First-principles data

Formula  Space group  Case  Functional  Remark  Result
otherwise bare NiSi(010) slab (Pnma, with b the smallest lattice parameter) carrying 10.6 H adatoms per nm²  -  cell area 1.13 nm²  r2SCAN+rVV10  a rebuilt layer, which a real surface needn't reach; the starting surface has a lower form  work function 4.82 eV; change in work function from the unmodified surface 0.04 eV
EtI adsorbed on amorphous SiO2 with 4.1 OH per nm²  -  associative (non-dissociative) adsorption at 0.69 nm⁻²  RPBE-D3//r2SCAN+rVV10  the same calculation in r2SCAN+rVV10 missed its lab check; one small patch, and a learned potential made the glass; the surface is metastable, as it has a lower form  adsorption energy (negative if bound) -0.78 eV
Li-Ag-Al compound LiAg2Al  Fm-3m  relaxed using the r2SCAN functional  HSE06 + Boltzmann transport with a constant relaxation time  the same calculation in r2SCAN missed its lab check on Hall coefficients for a constant mean free path  ordinary weak-field Hall coefficient at 295 K (negative if electron-like) 0.442 ×10⁻¹⁰ m³/C
otherwise clean Si(001)-2×1  -  reaction Si2H5* → SiH(SiH3)* + H* (decomposition of an adsorbed fragment; the group's H moves to a surface Si atom that is two bonds from its site, and its Si atom bonds to a surface Si atom that is two bonds from its site) at the two atoms of one dimer (Si-Si2H5 and Si-H), 2.36 nm² cell  rev-vdW-DF2//r2SCAN+rVV10  r2SCAN+rVV10 missed its lab check on barriers; a bare dimer is flat rather than buckled in some state; a lower path may exist; other bonds change too  activation barrier 1.28 eV; reverse barrier 1.62 eV
gas-phase reaction Ta(OEt)5 + NH3 → Ta(NH2)(OEt)4 + EtOH  -  -  ωB97M-V//PBE0-D3(BJ)  not checked against measurements  reaction enthalpy at 298 K 49.7 kJ/mol; Gibbs energy of reaction at 298 K and 1 bar 41 kJ/mol; Gibbs energy of reaction at 500 K and 1 bar 33 kJ/mol; Gibbs energy of reaction at 700 K and 1 bar 24 kJ/mol
SiH3(ads) on Ru(10-11)  -  A = 0.93 nm²  r2SCAN+rVV10//rev-vdW-DF2  at best metastable in rev-vdW-DF2  mean formation energy per adsorbate (1.1 per nm², against SiH4(g) and H2(g)) -2.95 eV; mean formation energy per adsorbate (2.2 per nm², against SiH4(g) and H2(g)) -2.89 eV; mean formation energy per adsorbate (3.2 per nm², against SiH4(g) and H2(g)) -2.84 eV; mean formation energy per adsorbate (4.3 per nm², against SiH4(g) and H2(g)) -2.78 eV; mean formation energy per adsorbate (5.4 per nm², against SiH4(g) and H2(g)) -2.56 eV; mean formation energy per adsorbate (6.5 per nm², against SiH4(g) and H2(g)) -2.01 eV
rhombohedral lanthanum aluminate  R-3c  copper on the aluminum site (CuAl), minimum-energy configuration at every charge state  HSE06  rough, as the host's stress is far from linear; not checked against measurements  relaxation volume (charge -1, Fermi level at the valence band top) 8.7 Å³; relaxation volume (charge -1, Fermi level at the conduction band bottom) 10.2 Å³
amorphous In-Zn oxide (In:Zn = 1:3)  -  O atom (bonded to 2 In and 1 Zn; to 2 In and 2 Zn without the defect; 2.44 Å from the defect) at an O vacancy holding two H (charge +2; as one H on metal and a hydroxyl; the missing O was bonded to 2 In and 2 Zn; nearest metals Zn at 1.8 Å, Zn at 2.3 Å, In at 2.5 Å, In at 2.6 Å and Zn at 2.8 Å)  HSE06 on r2SCAN geometries  such values missed their lab check; a learned potential made the glass  quadrupole coupling C_Q of ¹⁷O 4.91 MHz